* CdAgCu (space group Imma), biaxial ε_∥ = -1%, (010) plane: MACE-MPA-0 (machine-learned potential) energy relative to the unstrained structure 1.066 meV/atom, average in-plane stress (σ_xx + σ_yy)/2 (tensile > 0) -0.968 GPa
* Al₅N₂PAs₂ (space group R3m), ε_[0001] = -2.4%, uniaxial: PBE energy relative to the unstrained structure 5.526 meV/atom, uniaxial stress σ (positive in tension) -4.259 GPa
* Sb₂Te₃, 2D sheet, uniaxial strain ε_yy = +1%, y in-plane and ⊥ shortest lattice vector: LDA energy relative to the unstrained structure 0.128 meV/atom, 2D uniaxial stress σ (positive in tension) 0.120 N/m
* La₂LuAlO₆ (space group R3̄), biaxial ε_∥ = -1.5%, (0001) plane: PBE energy relative to the unstrained structure 6.118 meV/atom, average in-plane stress (σ_xx + σ_yy)/2 (tensile > 0) -4.858 GPa
* Ba₂H₃NO₆ (space group P6̄2m), ε_[0001] = +2%, uniaxial: PET-MAD-S 1.6 (machine-learned potential) energy relative to the unstrained structure 1.331 meV/atom, uniaxial stress σ (positive in tension) 1.605 GPa
* TaWMo2 (space group P2/m), +2% biaxial strain in the (001) plane: EAM (force field) energy relative to the unstrained structure 17.39 meV/atom, average in-plane stress (σ_xx + σ_yy)/2 (tensile > 0) 8.381 GPa
* Ir₂GeSi₂ (space group I4/mmm), +2.25% biaxial strain parallel to (001), zero out-of-plane strain: PET-OMat-S (machine-learned potential) energy relative to the unstrained structure 17.93 meV/atom, average in-plane stress (σ_xx + σ_yy)/2 (tensile > 0) 7.368 GPa
* Ge₃Hf₃N₈ (space group P6̄), biaxial ε_∥ = +1%, (0001) plane: PBEsol energy relative to the unstrained structure 2.199 meV/atom, average in-plane stress (σ_xx + σ_yy)/2 (tensile > 0) 2.629 GPa
* tetragonal BaTiO₃ (space group P4mm), applied [110]–[001] shear of +5.4%: rev-vdW-DF2 (remark: doubtful: the cells may differ in a second way, such as a distortion that only some of them made, so their differences needn't come from the stated change) energy relative to the unstrained structure 9.617 meV/atom, shear stress σ_s 5.324 GPa
* Ti₃W₉Al₄ (space group C2), biaxial ε_∥ = +1.6%, (001) plane: EAM (force field) energy relative to the unstrained structure 12.18 meV/atom, average in-plane stress (σ_xx + σ_yy)/2 (tensile > 0) 7.005 GPa
* HfSSe (space group P2/m), ε_[001] = -0.5%, uniaxial: rev-vdW-DF2 energy relative to the unstrained structure 0.224 meV/atom, uniaxial stress σ (positive in tension) -0.625 GPa
* LuPrSn6 (space group P4/mmm), -0.8% biaxial strain in the (001) plane: SevenNet-0 (machine-learned potential) energy relative to the unstrained structure 0.282 meV/atom, average in-plane stress (σ_xx + σ_yy)/2 (tensile > 0) -0.183 GPa
* In4Ga3AlN8 (space group P-4), +1% biaxial strain in the (001) plane: GFN1-xTB (tight binding) energy relative to the unstrained structure 1.036 meV/atom, average in-plane stress (σ_xx + σ_yy)/2 (tensile > 0) 1.110 GPa
* CaSO4 (space group F-43m), +1% uniaxial strain along [001]: MACE-MPA-0+D3(BJ) (machine-learned potential) energy relative to the unstrained structure 0.058 meV/atom, uniaxial stress σ (positive in tension) 0.075 GPa
* ordered Hf₀.₅Zr₀.₅O₂ (space group P4̄m2), biaxial ε_∥ = +0.8%, (001) plane: PET-OMat-S (machine-learned potential) energy relative to the unstrained structure 2.488 meV/atom, average in-plane stress (σ_xx + σ_yy)/2 (tensile > 0) 4.313 GPa
* ordered AlAs₀.₅Sb₀.₅ (space group R3m), biaxial ε_∥ = +1.6%, (101̄0) plane: MACE-MPA-0+D3(BJ) (machine-learned potential) energy relative to the unstrained structure 4.676 meV/atom, average in-plane stress (σ_xx + σ_yy)/2 (tensile > 0) 1.806 GPa
* SnGeSi₄ (space group Imm2), biaxial ε_∥ = +1.5%, (001) plane: PBEsol energy relative to the unstrained structure 4.078 meV/atom, average in-plane stress (σ_xx + σ_yy)/2 (tensile > 0) 1.932 GPa
* HfSiC2 (space group R3m), +0.5% uniaxial strain along [1-100]: PBE energy relative to the unstrained structure 0.245 meV/atom, uniaxial stress σ (positive in tension) 1.183 GPa
* ordered Cd₀.₆Hg₀.₄Se (space group I4̄m2), biaxial ε_∥ = -1.2%, (110) plane: Stillinger-Weber (force field) energy relative to the unstrained structure 2.079 meV/atom, average in-plane stress (σ_xx + σ_yy)/2 (tensile > 0) -1.007 GPa
* 24R-SiC (space group R3m), +3% biaxial strain in the (0001) plane, other dimensions held: MEAM (force field) energy relative to the unstrained structure 32.35 meV/atom, average in-plane stress (σ_xx + σ_yy)/2 (tensile > 0) 15.70 GPa
* NiAs-type MoN, biaxial ε_∥ = -0.8%, (112̄0) plane: SevenNet-l3i5 (machine-learned potential) energy relative to the unstrained structure 2.387 meV/atom, average in-plane stress (σ_xx + σ_yy)/2 (tensile > 0) -4.671 GPa
* SbNbTe₄, 2D sheet, +3% in-plane uniaxial strain perpendicular to the shortest lattice vector, other dimensions fixed: PBEsol (remark: doubtful) energy relative to the unstrained structure 4.156 meV/atom
* AuAlTe₂ (space group P3m1), biaxial ε_∥ = -1.2%, (0001) plane: MACE-MPA-0 (machine-learned potential) energy relative to the unstrained structure 1.602 meV/atom, average in-plane stress (σ_xx + σ_yy)/2 (tensile > 0) -0.686 GPa
* ordered Ge₀.₅Si₀.₅O₂ (space group P321), ε_[0001] = +2%, uniaxial: PBEsol energy relative to the unstrained structure 3.599 meV/atom, uniaxial stress σ (positive in tension) 3.512 GPa